InGaZnO4 with an amorphous structure, In atom (bonded to 5 O at 2.07 to 2.27 Å), quenched, defect-free, sample ID 6 by LAK on r2SCAN geometries (remark: such values missed their lab check, which had only other elements; a learned potential made the glass) → ¹¹⁵In quadrupole coupling C_Q (eQV_zz/h) -218 MHz